Simulation summary

## orthorhombic Hf3N2Ta2Zr3 (Fmmm)
PET-OMAD-S (machine-learned potential) results
remark: without LO-TO splitting
maximum zone-center phonon frequency (no LO-TO splitting): 587 1/cm

## VSn3Se8 (P-3m1), -2.25% biaxial strain in the (0001) plane, other dimensions held
r²SCAN+D3(BJ) results
magnetic moment: 0.09 Bohr magnetons per atom